Compound  Space group  Case  Functional  Remark  Result  experimental value
La3IrAu  Cmcm  -  vdW-DF-cx  doubtful: it includes the strain energy of another functional's geometry  energy of formation -0.59 eV per atom  -
YRh2As2  P4/nmm  -  PBEsol  without LO-TO splitting  top optical phonon 294 cm⁻¹  -
Ti3Ta2NbRu6  P4mm  -  N12  -  density of states within about 0.4 eV of the Fermi level 1.112 states/eV per atom  -
L12 VCo3  -  Bi-for-vanadium substitution, substituted fraction x = 1/8  optB88-vdW  doubtful: it includes the strain energy of another functional's geometry  substitution energy 3.05 eV  -
Mn2GeI6  -  sheet  HSE06  -  theoretical widest gap near the Fermi level 3.770 eV; theoretical gap between filled and empty levels 3.770 eV; largest spin moment on one atom 4.706 μB  -
TeO3  -  N substituting for O in a sheet, 1 in 24  HLE17  -  net spin moment of the cell 1 μB; largest spin moment on one atom 0.750 μB  -
zinc-blende BeSe  F-43m  I substituting for Se, 6.25% I  PBEsol  -  theoretical widest gap near the Fermi level 2.134 eV; theoretical gap between filled and empty levels 0.000 eV  undoped BeSe (F-43m): band gap 4.0 eV
(100)-oriented MoPd3 surface  I4/mmm  5.7 Å thick  rev-vdW-DF2  -  work function 4.99 eV  -